DFT results

Crystal & Case & Functional & Remark & Si 2p3/2 XPS peak position on a binding-energy scale zeroed at the adsorbate-free surface's vacuum level and calibrated with one measured line [eV] & Si 2p3/2 BE shift from the substrate signal [eV] \\
\hline
Cl-covered Si(100)-p(2×1) with all dimers doubly occupied (one Cl per dimer Si) & surface Si atom (bonded to 3 Si, and to Si of the adsorbate; 1.8 Å below the adsorbate-free surface's top heavy atom) beside reacted Si2H6 (split into ClH3Si (with Cl from the slab, with no bond to the surface) and SiH3 (on Si)), adsorbed at a surface density of 0.85 × 10¹⁴ per cm² & HSE06 ΔSCF on r²SCAN+rVV10 geometries & its lab check passed, but had no case like this; other products may be lower & 105.06 & -0.01 \\
dehydrated amorphous SiO$_{2}$ with strained, exposed Si sites and 1.4 free OH/nm² & surface Si atom (bonded to 4 O, and to F of the adsorbate; 1.5 Å below the adsorbate-free surface's top heavy atom) beside intact adsorbed HfF4, adsorbed at a surface density of 0.69 × 10¹⁴ per cm² & PBEsol ΔSCF on r²SCAN+rVV10 geometries & its lab check passed, but had no case like this; one small patch, and a learned potential made the glass; the surface is metastable, as it has a lower form; partly dissociated, with a bond stretched by over 18%; at best metastable, as a reacted form is lower & 109.69 & 1.12 \\